Ir2Rh3Y2B4 (space group Fmmm, No. 69) by r²SCAN → average imaginary part of the interband relative permittivity (800–2500 nm) 26
LaCuGa6 (space group P4/mmm) by r²SCAN → La 5d electron count per atom (filled states) 2.1, barycentre of the filled part of the La 5d band referenced to the Fermi energy -2.90 eV, La 4f electron count per atom (filled states) 0.2, barycentre of the filled part of the La 4f band referenced to the Fermi energy -1.51 eV, Cu 3d electron count per atom (filled states) 9.7, barycentre of the filled part of the Cu 3d band referenced to the Fermi energy -3.89 eV
ZnRhBa2 (space group P63/mmc, No. 194) by r2SCAN+rVV10 → principal component of the electric field gradient at the zinc site 8.18 ×10²¹ V/m², electric field gradient asymmetry η at the zinc nucleus 0.00, unsigned quadrupole coupling constant (QCC) of Zn 24.1 MHz, highest Zn NQR frequency 7.24 MHz
HfTaMn2Ir2Al2 (space group P-4m2) by r²SCAN → elastic modulus c11 302 GPa, elastic modulus c12 67.0 GPa, elastic modulus c13 157 GPa, elastic modulus c33 220 GPa, elastic modulus c44 112 GPa, elastic modulus c66 21.7 GPa
LaPb2TlSe4 (space group P2/m, No. 10) by r2SCAN+rVV10 → hole effective mass along the b axis 0.17 m0, hole eff. mass (2° from [101]) 0.27 m0, m*h (∥ [10−1]) 0.51 m0
Co9Y2La (space group R-3m, No. 166) by r²SCAN → formation energy per atom -0.03 eV atom⁻¹
Hf3CuBi (space group C2/m) by r²SCAN → density of states at the Fermi energy including spin-orbit interaction 0.77 per eV per atom
BeAl2S4 (space group I-42m) by r²SCAN → principal component of the electric field gradient at the beryllium site -0.062 ×10²¹ V/m², electric field gradient asymmetry η at the beryllium nucleus 0.00, unsigned quadrupole coupling constant (QCC) of Be 0.080 MHz, highest Be NQR frequency 0.040 MHz, principal component of the electric field gradient at the aluminum site 0.27 ×10²¹ V/m², electric field gradient asymmetry η at the aluminum nucleus 0.00
InTi4Se8 (space group F-43m) by r²SCAN → Bader partial charge averaged over In sites 1.15 e, Bader partial charge averaged over Ti sites 1.65 e, Bader partial charge averaged over Se sites -0.97 e
Bi2ZnTiO6 (space group Amm2) by r2SCAN shifted to the HSE06 gap → a-axis refractive index at 589 nm 2.37, RI at 589 nm (along b) 2.33, index of refraction along c at a wavelength of 589 nm 2.17
Ga2PdRh2 (space group P4/mbm, No. 127) by r²SCAN → principal component of the electric field gradient at the rhodium site -1.94 ×10²¹ V/m², electric field gradient asymmetry η at the rhodium nucleus 0.75, principal component of the electric field gradient at the palladium site -4.47 ×10²¹ V/m², electric field gradient asymmetry η at the palladium nucleus 0.00, unsigned quadrupole coupling constant (QCC) of Pd 71.3 MHz, highest Pd NQR frequency 21.4 MHz
Ga3RhScY2Si2 (space group Amm2, No. 38) by r²SCAN → interband imaginary permittivity ε″ at 0.5 eV 26, interband imaginary permittivity ε″ at 0.75 eV 13, interband imaginary permittivity ε″ at 1 eV 16, interband imaginary permittivity ε″ at 1.25 eV 19, interband imaginary permittivity ε″ at 1.5 eV 22, interband imaginary permittivity ε″ at 2 eV 21
ScMg3In4 (space group I4/mmm) by r²SCAN → formation energy per atom -0.25 eV atom⁻¹
Nb2GdK2RbO8 (space group P-3m1, No. 164) by r²SCAN → mean atomic volume 18.2 Å3/atom
ZrCuKF7 (space group Cmcm, No. 63) by r²SCAN → conduction-band density-of-states effective mass 13 m0, CB effective density of states at room temperature 1.2e+21 cm^-3, energy difference from the first conduction band to the next with the same spin 0.00 eV, effective hole mass for density of states calculations 21 m0, Nv at room temperature 2.5e+21 cm^-3, E(VB) − E(VB−1) in the spin channel of the valence-band maximum 0.00 eV
Fe2SrI8 (space group C2/m, No. 12) by r2SCAN+U+rVV10 → nearest-neighbour Fe–I distance 2.51 Å, nearest-neighbour Sr–I distance 3.26 Å